Calculated properties

MnNbP2 in P-3m1 by PW91 -> average DOS within approximately ±0.2 eV of the Fermi level 0.603 states/eV per atom, average band velocity magnitude at E_F 2.994 10⁵ m/s, spin polarization near the Fermi level -10.00 %, highest spin moment of any atom 1.940 μB
NbHfTe4 in P2/m by rev-vdW-DF2 -> average DOS within approximately ±0.2 eV of the Fermi level 0.592 states/eV per atom